Within HSE06 on r²SCAN geometries, an O atom (bonded to 1 In, 1 Ga and 2 Zn at 1.84 to 2.25 Å) in amorphous 2:1:3 indium-gallium-zinc oxide (defect-free, quenched sample 6) (remark: such values missed their lab check; a learned potential made the glass; the sign means little, as η is near 1) is found to have a quadrupole coupling C_Q of ¹⁷O of 2.15 MHz.
The reaction Zn-O + H2 → Zn-H + H-O of one molecule with one Zn-O bond in a-InGaZnO4 (at one 2.05 Å bond picked as typical, with the attacked Zn bonded to 5 O, and the leaving O to 2 In and 2 Zn at angles of 94°, 101° and 118° to the bond) was studied in r²SCAN+rVV10 (remark: barely checked against measurements; a learned potential made the glass; probably about 0.2 eV too low, to judge by coupled cluster on molecules; the search is unsure in glasses with a metal; reducing the cations instead may be far more favourable), where its transition-state energy (relative to the free gas and the empty glass) equals 1.62 eV and its activation barrier (from the molecule's lowest state beside the bond) equals 0.42 eV.
Within r²SCAN on r²SCAN+rVV10 geometries, a substrate-free HfO2 film 8 cation layers thick, cut parallel to the (100) plane of the tetragonal P42/nmc crystal (indexed on a 3.6 × 3.6 × 5.2 Å cell, with 1 × (O replaced by 2 F) on each face per 37 Å² cell) (remark: not checked against measurements; it may have no barrier to the lower form; only metastable) is found to have a surface energy (mean of both faces, relative to the crystal and free HF and H2O at 0 K) of 0.33 J/m² and a magnitude of the difference between its faces' vacuum levels of 0.00 eV.
Within DFT (r2SCAN), Cu diffusing by the vacancy mechanism in cubic NiSi2 in Fm-3m (on Ni's site, paired with a vacancy of Ni) (remark: not checked against measurements) is found to have a solute-vacancy binding energy (positive if they attract) of 0.12 eV.
A substitutional Sn impurity at the Te site in zinc-blende ZnTe (charge -2, no free-carrier scattering, 1e20 defects/cm³) was studied in PBEsol (partly with r²SCAN force constants) + T-matrix and Boltzmann transport (remark: the same calculation in r2SCAN missed its lab check on dopants that give free carriers; the change in the bonds probably reaches beyond the atoms calculated), where its lattice thermal conductivity at 300 K (with only the defect's mass change) equals 21.6 W/(m K).
Within RPBE, S migration by the interstitial mechanism in Ni in Fm-3m (ferromagnetic) (remark: not checked against measurements) is found to have a migration barrier for diffusion in three dimensions (without zero-point energy) of 1.09 eV and a migration barrier for diffusion in three dimensions (with zero-point energy) of 1.07 eV.
Within r²SCAN ΔSCF on HSE06 geometries, a Hf atom (bonded to 6 O at 2.03 to 2.22 Å; 4.9 Å from the defect's centre; 3.2 Å into the amorphous HfO2 from the interface) at interstitial O (charge 0; 0.7 Å into the amorphous SiO2 from the interface) in a stack of amorphous HfO2 on amorphous SiO2 (remark: atoms' shifts narrowly missed their lab check; one small model of the interface; includes a wider rearrangement of the stack; atoms move off their sites; the frozen core made Hf's shifts 21% too large in test molecules) is found to have a core-level Hf 4f binding-energy shift (relative to the mean line inside the amorphous HfO2 without the defect) of 0.65 eV.
Within harmonic transition-state theory on rev-vdW-DF2, SiHCl3(ads) → SiCl3(ads) + H(ads) on MoSi2(112) (tetragonal, Si termination, Mo precoverage 19.4 nm⁻²) (1.24 nm² cell) (remark: this method missed its lab check on clean surfaces' barriers; an adsorbed state may be short-lived; it may split as it lands; the path may rise further; only an estimate, as no saddle converged; may be too fast, as any rise to the separated fragments isn't counted; further bonds break past the saddle) is found to have a log10 of the forward rate constant in s⁻¹ (200 °C) of 9.2, a log10 of the forward rate constant in s⁻¹ (300 °C) of 9.7 and a log10 of the forward rate constant in s⁻¹ (400 °C) of 10.1.
A substitutional Al impurity at the Zr site paired with a substitutional Cl impurity at the O site in monoclinic ZrO2 in P21/c (charge -1, spin 1/2, on the O site with 3 Zr at a mean 2.09 Å, about C1 symmetry, nucleus: Al with 5 O at 1.82 to 2.03 Å and 1 Cl at 2.33 Å, part of the defect, 4.64 Å from the atom with the most spin) was studied in r²SCAN on HSE06 geometries (remark: the sign means little, as η is near 1), where its quadrupole coupling eQVzz/h of ²⁷Al equals -3.93 MHz.
Within DFT (r2SCAN), N_Ge in the vicinity of the GeO2/Ge(001) interface (4.0 Å into the Ge from interface 1) (remark: one site in one model; shallow levels aren't counted) is found to have a stable charge across the gap of Ge of -1 e.
Within r²SCAN + T-matrix, interstitial Cl in cubic BAs in F-43m (charge +1) (remark: not checked against measurements; rough, as an atom is too loosely held to be harmonic) is found to have a lowest resonant phonon-scattering frequency (sharp or broad, from the scattering phase shifts) of 1.9 THz.
Within r²SCAN on r²SCAN+rVV10 geometries, a Si atom (bonded to 3 C and N; one of 2 alike) of intact adsorbed SiMe3(NHSiMe3) on p(2×2) asymmetric-dimer phase of clean Si0.5Ge0.5(100) (coverage 0.82 per nm²) (remark: one random arrangement of the alloy) is found to have a Bader charge of Si (ground state) of 2.83 e, a Bader charge of Si (with the core hole, counting its charge) of 1.96 e, an adsorbate's gain of Bader electrons with the core hole (which overstates the charge transfer) of 0.17 and a range of the initial-state Si 2p3/2 shifts over the like atoms (highest less lowest) of 0.11 eV.